Simulation summary

SnGe2N4 [P21/m]; HSEsol (remark: doubtful: it includes the strain energy of another functional's geometry); E$_{mix}$ (ref. Sn$_{3}$N$_{4}$ and Ge$_{3}$N$_{4}$, both P63/m) 34.38 meV per atom